Simulation summary

- CaGe3 in I4/mmm: DFT-r2SCAN E$_{form}$ -0.26 eV atom⁻¹